First-principles data

- LuV<sub>2</sub>O<sub>6</sub> (No. 2): HSE06, on the structure from r2SCAN+U, of the electrons alone, at long wavelengths birefringence 0.218, refractive index 2.209
- plagionite (Pb<sub>5</sub>Sb<sub>8</sub>S<sub>17</sub>): r2SCAN, of the electrons alone, at long wavelengths birefringence 0.568, refractive index 3.173
- Ho3O4I (Cmcm): r2SCAN, of the electrons alone, at long wavelengths birefringence 0.027, refractive index 2.049
- SrCa<sub>3</sub>O<sub>4</sub> (No. 221): r2SCAN0, of the electrons alone, at long wavelengths birefringence 0.000, refractive index 1.794
- ditantalum pentoxide (No. 5): r2SCANh, of the electrons alone, at long wavelengths birefringence 0.322, refractive index 2.263 [expt.: Ta2O5 (phase not stated): refractive index = 2.24 (single crystal, at 514.5 nm)]
- NaCa3MgFeSi4O14 (P1): HSE06, on the structure from r2SCAN+U, of the electrons alone, at long wavelengths birefringence 0.049, refractive index 1.652
- zircon (ZrSiO<sub>4</sub>): PBE0, of the electrons alone, at long wavelengths birefringence 0.055, refractive index 1.913 [expt.: size of the birefringence = 0.059 (zircon, high-type zircon), refractive index = 1.923 (zircon, at 589.3 nm, 293 K)]
- Mg<sub>5</sub>Te<sub>4</sub>S (No. 119): HSEsol, of the electrons alone, at long wavelengths birefringence 0.015, refractive index 2.208
- LuTa<sub>7</sub>O<sub>19</sub> (No. 188): r2SCANh, of the electrons alone, at long wavelengths birefringence 0.055, refractive index 2.181
- Sc<sub>2</sub>Ti<sub>2</sub>O<sub>7</sub> (No. 227): r2SCAN, of the electrons alone, at long wavelengths birefringence 0.000, refractive index 2.426
- Ag<sub>2</sub>MgSiS<sub>4</sub> (No. 121): r2SCANh, of the electrons alone, at long wavelengths birefringence 0.128, refractive index 2.234
- Ca<sub>3</sub>Sn<sub>2</sub>O<sub>7</sub> (No. 36): r2SCANh, of the electrons alone, at long wavelengths birefringence 0.014, refractive index 1.890
- monoclinic barium disilicate: r2SCAN0, of the electrons alone, at long wavelengths birefringence 0.022, refractive index 1.577 [expt.: BaSi2O5 (sanbornite (β, orthorhombic), Pnma): refractive index = 1.617 (at 589 nm, single value for biaxial crystal)]
- Cu<sub>2</sub>MgGeSe<sub>4</sub> (No. 121): r2SCAN, of the electrons alone, at long wavelengths birefringence 0.238, refractive index 3.084
- zinc orthosilicate-IV: r2SCANh, of the electrons alone, at long wavelengths birefringence 0.025, refractive index 1.752 [expt.: Zn2SiO4 (rhombohedral, R-3): size of the birefringence = 0.02; Zn2SiO4 (willemite, R-3): refractive index = 1.7 (single crystal, at 589 nm, single value for birefringent crystal)]
- chalcopyrite copper aluminium ditelluride: r2SCAN, of the electrons alone, at long wavelengths birefringence 0.008, refractive index 2.928 [expt.: refractive index = 3.3 (chalcopyrite)]
- Ca2LaAgF8 (I4/mmm): r2SCAN, of the electrons alone, at long wavelengths birefringence 0.003, refractive index 1.558
- Y<sub>2</sub>ZnO<sub>4</sub> (No. 227): r2SCANh, of the electrons alone, at long wavelengths birefringence 0.000, refractive index 1.923
- ErCuO<sub>2</sub> (No. 166): r2SCANh, of the electrons alone, at long wavelengths birefringence 0.165, refractive index 2.086
- Sr<sub>2</sub>RhO<sub>3</sub> (No. 71): PBEsol+U, of the electrons alone, at long wavelengths birefringence 1.848, refractive index 3.077
- CdZnTe<sub>2</sub> (No. 122): r2SCANh, of the electrons alone, at long wavelengths birefringence 0.018, refractive index 2.693
- Ag<sub>7</sub>Hf<sub>6</sub>F<sub>31</sub> (No. 148): r2SCAN0, of the electrons alone, at long wavelengths birefringence 0.005, refractive index 1.609
- RbPrO<sub>2</sub> (No. 166): r2SCANh, of the electrons alone, at long wavelengths birefringence 0.141, refractive index 1.859
- CuNbO<sub>3</sub> (No. 12): HSE06, of the electrons alone, at long wavelengths birefringence 0.142, refractive index 2.141
- Ba2HfO4 (I4/mmm): r2SCANh, of the electrons alone, at long wavelengths birefringence 0.024, refractive index 1.977
- β-HfB<sub>2</sub>O<sub>5</sub>: r2SCAN0, of the electrons alone, at long wavelengths birefringence 0.020, refractive index 1.869
- AgIn2AsS2 (I-4m2): HSEsol, of the electrons alone, at long wavelengths birefringence 0.104, refractive index 2.780
- Sr2CaBN3 (P4/mmm): r2SCAN, of the electrons alone, at long wavelengths birefringence 0.451, refractive index 2.246
- CuBS2 (I-42d): HSE06, of the electrons alone, at long wavelengths birefringence 0.051, refractive index 2.611
- ilmenite-type magnesium metagermanate: r2SCANh, of the electrons alone, at long wavelengths birefringence 0.077, refractive index 1.810 [expt.: MgGeO3 (phase not stated): refractive index = 1.759 (at 589 nm, greatest principal value)]
- Y3Ga5O12 (Ia-3d): r2SCANh, of the electrons alone, at long wavelengths birefringence 0.000, refractive index 1.918 [expt.: refractive index = 1.91 (garnet, at 1060 nm)]
- CdZn<sub>2</sub>Te<sub>3</sub> (No. 9): r2SCAN, of the electrons alone, at long wavelengths birefringence 0.013, refractive index 2.790